First-principles data

Task: estimate the r2SCAN result for an O atom (bonded to 2 In and 2 Zn; 2.92 Å from the defect) at an O vacancy holding two H (charge +2; as one H on metal and a hydroxyl; the missing O was bonded to 1 In and 3 Zn; nearest metals Zn at 1.8 Å, In at 2.0 Å, Zn at 2.4 Å, Zn at 2.4 Å and In at 3.6 Å) in non-crystalline In–Ga–Zn oxide with [In]:[Ga]:[Zn] = 5:1:6 (remark: such values missed their lab check; a learned potential made the glass; includes a lasting rearrangement of the glass; the sign means little, as η is near 1).
Answer: quadrupole coupling C_Q of ¹⁷O 1.47 MHz and field-gradient asymmetry η 0.98

Q: What does HSE06 on r2SCAN geometries give for an O atom (bonded to 3 In and 1 Zn; 2.55 Å from the defect) at interstitial H (charge -1; as H on metal; nearest metals In at 1.9 Å, In at 1.9 Å, In at 2.4 Å, Zn at 2.7 Å and In at 3.0 Å) in non-crystalline In–Ga–Zn oxide with [In]:[Ga]:[Zn] = 10:1:1 (remark: such values missed their lab check; a learned potential made the glass; usually not the lowest form at this charge)?
A: The quadrupole coupling C_Q of ¹⁷O is 2.22 MHz.

Task: estimate the LAK on r2SCAN geometries result for an O atom (bonded to 2 Ga and 1 Zn at 1.83 to 1.99 Å) in low-density amorphous InGaZnO4 (5.53 g/cm³) (defect-free quenched configuration #6) (remark: such values missed their lab check; a learned potential made the glass).
Answer: quadrupole coupling C_Q of ¹⁷O 4.22 MHz

Task: estimate the LAK on r2SCAN geometries result for an O atom (of a hydroxyl; neighbours In at 2.18 Å (which has 6 O), In at 2.21 Å (5 O), In at 2.24 Å (6 O); H at 0.988 Å; 0.99 Å from the defect) at interstitial H (charge +1; as a hydroxyl; nearest metals In at 2.5 Å, In at 2.6 Å, In at 2.8 Å, In at 2.9 Å and In at 2.9 Å) in amorphous oxide of In and Ga in the atomic ratio 3:1 (remark: such values missed their lab check; a learned potential made the glass).
Answer: quadrupole coupling C_Q of ¹⁷O -5.24 MHz and field-gradient asymmetry η 0.24

Q: What does LAK on r2SCAN geometries give for an O atom (bonded to 3 In; 2.84 Å from the defect) at interstitial H (charge -1; as H on metal; nearest metals In at 1.9 Å, In at 2.0 Å, Ga at 3.2 Å, Ga at 3.3 Å and In at 3.3 Å) in non-crystalline In–Ga–Zn oxide with [In]:[Ga]:[Zn] = 2:1:1 (remark: such values missed their lab check; a learned potential made the glass; usually not the lowest form at this charge)?
A: The quadrupole coupling C_Q of ¹⁷O is 5.03 MHz.

Q: What does LAK on r2SCAN geometries give for an O atom (bonded to 3 Ga; 2.91 Å from the defect) at an O vacancy holding one H (charge -1; as H on metal; the missing O was bonded to 3 Ga; nearest metals Ga at 1.7 Å, Ga at 1.8 Å, Ga at 2.5 Å, Ga at 3.0 Å and Ga at 3.7 Å) in Ga2O3 in the amorphous state (remark: such values missed their lab check; a learned potential made the glass; metals trap two of the electrons, and in HSE06 such forms are almost never as stable as charge +1)?
A: The quadrupole coupling C_Q of ¹⁷O is 5.95 MHz.

Q: What does HSE06 on r2SCAN geometries give for an O atom (bonded to 3 In; 2.98 Å from the defect) at interstitial H (charge -1; as a hydroxyl; nearest metals Ga at 2.5 Å, In at 2.6 Å, In at 2.8 Å, In at 2.9 Å and In at 3.0 Å) in amorphous oxide of In and Ga in the atomic ratio 1:1 (remark: such values missed their lab check; a learned potential made the glass; metals trap two of the electrons, and in HSE06 such forms are almost never as stable as charge +1; includes a lasting rearrangement of the glass)?
A: The quadrupole coupling C_Q of ¹⁷O is 3.63 MHz.

Task: estimate the r2SCAN result for an O atom (bonded to 3 Ga and 1 Zn; to 1 In and 2 Ga without the defect; 2.58 Å from the defect) at an O vacancy holding two H (charge 0; as two H on metals; the missing O was bonded to 1 In, 1 Ga and 2 Zn; nearest metals Zn at 1.9 Å, Ga at 1.9 Å, Zn at 2.2 Å, In at 2.8 Å and Ga at 3.4 Å) in non-crystalline In–Ga–Zn oxide with [In]:[Ga]:[Zn] = 3:1:2 (remark: such values missed their lab check; a learned potential made the glass).
Answer: quadrupole coupling C_Q of ¹⁷O 3.65 MHz and field-gradient asymmetry η 0.80

Task: estimate the r2SCAN result for an O atom (bonded to 2 In, 1 Ga and 1 Zn; 2.51 Å from the defect) at interstitial H (charge -1; as H on metal; nearest metals In at 1.9 Å, In at 2.0 Å, Ga at 2.8 Å, Ga at 3.0 Å and In at 3.3 Å) in non-crystalline In–Ga–Zn oxide with [In]:[Ga]:[Zn] = 2:2:1 (remark: such values missed their lab check; a learned potential made the glass; usually not the lowest form at this charge).
Answer: quadrupole coupling C_Q of ¹⁷O 2.37 MHz and field-gradient asymmetry η 0.32

Task: estimate the r2SCAN result for an O atom (neighbours Zn at 1.97 Å (which has 4 O), In at 2.11 Å (6 O), In at 2.22 Å (5 O), In at 2.34 Å (6 O); 2.72 Å from the defect) at an O vacancy holding one H (charge +1; as H on metal; the missing O was bonded to 2 In and 2 Zn; nearest metals Zn at 1.8 Å, Zn at 1.9 Å, In at 2.2 Å, In at 2.6 Å and Ga at 3.4 Å) in non-crystalline In–Ga–Zn oxide with [In]:[Ga]:[Zn] = 2:1:2 (remark: such values missed their lab check; a learned potential made the glass; the sign means little, as η is near 1).
Answer: quadrupole coupling C_Q of ¹⁷O -1.60 MHz and field-gradient asymmetry η 0.83

Q: What does LAK on r2SCAN geometries give for an O atom (bonded to 2 Ga and 2 Zn; 3.40 Å from the defect) at interstitial H (charge +1; as a hydroxyl; nearest metals Zn at 2.3 Å, Zn at 2.5 Å, Ga at 2.5 Å, In at 2.9 Å and Ga at 3.0 Å) in non-crystalline In–Ga–Zn oxide with [In]:[Ga]:[Zn] = 1:1:2 (remark: such values missed their lab check; a learned potential made the glass; the sign means little, as η is near 1)?
A: The quadrupole coupling C_Q of ¹⁷O is -3.15 MHz.

Q: What does HSE06 on r2SCAN geometries give for an O atom (bonded to 1 In, 1 Ga and 2 Zn at 1.85 to 2.28 Å) in non-crystalline In–Ga–Zn oxide with [In]:[Ga]:[Zn] = 1:4:1 (defect-free quenched configuration #1) (remark: such values missed their lab check; a learned potential made the glass)?
A: The quadrupole coupling C_Q of ¹⁷O is -3.22 MHz.